When the reaction TaF5(g) + 5 [Al(CH3)2Cl]2(g) → Ta(s) + 5 Al(CH3)2F(g) + 5 Al(CH3)Cl2(g) + 5 CH3(g) is calculated with ωB97M(2) with measured sublimation enthalpies (remark: the same calculation in ωB97M-V missed its lab check), the Δ_rH(298 K) is 14.22 eV.

We ran r2SCAN meta-GGA on an O atom (bonded to 3 In and 1 Ga; 3.42 Å from the defect) at an O vacancy holding one H (charge +1; as H on metal; the missing O was bonded to 2 In and 1 Ga; nearest metals Ga at 1.6 Å, In at 2.2 Å, In at 2.6 Å, In at 3.2 Å and In at 3.6 Å) in amorphous oxide with a metal composition of In:Ga:Zn = 3:1:1 (remark: such values missed their lab check; a learned potential made the glass) and found that its electric quadrupole coupling constant C_Q of the O-17 nucleus is -1.77 MHz and its asymmetry η_Q of the quadrupole coupling tensor is 0.36.

We ran r²SCAN+rVV10 on the reaction Ru(EtCp)2 → C14H17Ru* + H* (by C-H scission; Ru(EtCp)2 = bis(ethylcyclopentadienyl)ruthenium) at a full inhibitor layer of benzotriazole (bound by benzotriazole → C6H5N3*; 1.9 per nm²), less one molecule per cell, on clean (0001) facet of Ru (lateral cell area: 1.57 nm²) and found that its reacting C···H separation at the transition state is 1.41 Å, its reacting H···Ru separation at the transition state is 1.67 Å and its reacting C···Ru separation at the transition state is 2.12 Å.

When one Cl2 molecule in organosilicate glass (SiCOH) with one methyl group to three Si (modelled as Si30C10O55H30) (at one cell's lowest site, centred 2.39 Å from the nearest atom of the undisturbed glass, closest contact Cl to H 2.69 Å) is calculated with rev-vdW-DF2 on r²SCAN+rVV10 geometries (remark: not checked against measurements; the glass is a bond-switching model), the E_sol (vs. free gas, < 0 if bound) is -0.46 eV.

We ran r2SCAN meta-GGA on Sn on Si's site next to interstitial O in α-quartz SiO2 [P3221] (charge -2) (remark: such values missed their lab check) and found that its initial-state O 1s BE shift vs. pristine bulk (one atom, 1.0 Å from defect center) is -2.93 eV, its initial-state O 1s BE shift vs. pristine bulk (one atom, 2.0 Å from defect center) is -2.96 eV, its initial-state O 1s BE shift vs. pristine bulk (one atom, 2.2 Å from defect center) is -2.62 eV, its initial-state O 1s BE shift vs. pristine bulk (one atom, 2.7 Å from defect center) is -2.29 eV, its initial-state O 1s BE shift vs. pristine bulk (one atom, 2.8 Å from defect center) is -2.20 eV and its initial-state O 1s BE shift vs. pristine bulk (one atom, 3.0 Å from defect center) is -2.26 eV.

When monoclinic P21/c HfO2 with 6.25% cation-site Sc doping and 1.56% of O sites vacant for charge compensation (in-plane cell vectors of the polar phase's (001) plane scaled by -2% biaxial strain, own orientation of lowest energy, one special quasi-random Hf30Sc2O63 cell) is calculated with DFT-LDA (remark: not checked against measurements), the calculated VBM–CBM gap (counting any defect levels) is 3.60 eV.

We ran HSE06 on r²SCAN geometries on an O atom (bonded to 2 In and 2 Zn; 3.87 Å from the defect) at interstitial H (charge -1; as H on metal; nearest metals Zn at 1.6 Å, Zn at 1.7 Å, In at 3.2 Å, In at 3.4 Å and Zn at 3.4 Å) in amorphous InGaZnO4 with a low mass density of 5.53 g cm⁻³ (remark: such values missed their lab check; a learned potential made the glass; usually not the lowest form at this charge; the sign means little, as η is near 1) and found that its electric quadrupole coupling constant C_Q of the O-17 nucleus is -0.97 MHz.

When the initial uptake of HfCl4 after the inhibitor HCOOH (100 Pa; a layer with a one-molecule gap in each cell wherever it stays) on bare W(110) versus amorphous Si3N4 with surface densities of 4.3 nm⁻² NH2 and 4.3 nm⁻² NH (P_prec = 10 Pa) is calculated with transition-state theory on r²SCAN+rVV10 (no better than guessing on published processes) (remark: this method missed its lab check on sticking probabilities; first steps on ideal surfaces, not a film's selectivity; one patch of a glass that a learned potential made; the limits are for a further step that takes 1 s or no time; the slab has a lower form; this approach missed its lab check on selectivity; uptake on Si3N4 is rough; uptake on W(110) is rough), the lower limit of log10 r_uptake(W(110)) − log10 r_uptake(Si3N4) at 250 °C is -9.7 and the orders of magnitude by which uptake on W(110) is faster than on Si3N4 at 250 °C, upper limit is 4.8.

When the gas-phase dissociative ionization e⁻ + SiH2(NH2)2 → SiH(NH2)2⁺ + H + 2 e⁻ is calculated with r²SCAN-D4//ωB97X-D3(BJ) (remark: not checked against measurements), the thermodynamic threshold (T = 0 K) is 9.72 eV.

We ran PBEsol ΔSCF on r²SCAN+rVV10 geometries on a C atom (bonded to 2 O, and to O of the surface) of intact adsorbed CO2 on bare MgO(100) (coverage 0.71 per nm²) (remark: not checked against measurements; less sure, as electrons probably drifted into a level that the hole pulls down) and found that its C 1s BE shift from C with 2 bonded O neighbors in CO2 vapor is -3.72 eV.

When Si-H scission by HF (aq., SiH2(GeH3)-H cluster for SiGe) (3 additional explicit water molecules, 1 M etchant, associative mechanism) is calculated with DLPNO-CCSD(T)/CBS//B3LYP-D4 plus ωB97M-V/SMD solvation (remark: this method missed its lab check; in ωB97M-V/SMD it lies below a neighboring minimum, so is no barrier from that side), the ΔG‡(TS1) relative to separated reactants (Si–F formation + 2 H transfers, 25 °C) is 83.5 kJ/mol.

We ran B3LYP-D4/C-PCM with no outer waters on aqueous-phase [Ru(C6H4NO2)(H2O)4]2+ (octahedral, doublet, ligand bound by 1 carboxyl O and 1 ring N; ligand, in any protonation state: picolinate) and found that its O–H bond length for the most positively charged H is 0.974 Å, its E_ZPE is 519.1 kJ/mol and its CN of Ru is 6.